DFT results

monoclinic Ba₄Ca₈AlPb₃ in Cm was studied in r2SCAN+rVV10 (remark: doubtful: it includes the strain energy of another functional's geometry), where its mixing enthalpy with respect to Cmcm BaCa₂Al and Cmcm BaCa₂Pb equals 0.247 meV atom⁻¹.